Cl_O in a-InGaZnO4 (cooling rate 270 K/ps), O site with d(O–Ga) = 1.82 Å and d(O–In) = 2.14, 2.32 Å in the defect-free cell by HISS (remark: a learned potential made the glass; not checked against measurements; one site in one model; includes a lasting rearrangement of the glass) → V_O filling energy per ½Cl2 (charge 0 vacant, +1 occupied, εF at the CBM, negative if energy is released) -1.83 eV, V_O filling energy per ½Cl2 (charge +2 vacant, +1 occupied, εF at the CBM, negative if energy is released) -2.36 eV